Simulation summary

Ge-I, H_i–S_Ge complex, at the measured lattice, charge +1, C3v symmetry by r2SCAN (remark: the cell may be too small) → H-Ge bond distance at the defect in the 64-site cell with one k-point 1.522 angstrom, S-H bond distance at the defect in the 64-site cell with one k-point 2.143 angstrom, total spin magnetic moment 0 μ_B